According to r²SCAN on HSE06 geometries, a N interstitial defect in 3C-silicon carbide (F-43m, #216) (3C polytype, charge +2, spin 1/2, about C2v symmetry, nucleus: C with 4 Si at 1.84 to 1.90 Å, 3.66 Å from the atom with the most spin, mean of 4 alike) (remark: in a test radical the isotropic part was over 25% off the all-electron value) has a ¹³C Fermi contact term a of 8.42 MHz and a ¹³C anisotropic hyperfine parameter b (A∥ = a + 2b) of 2.92 MHz.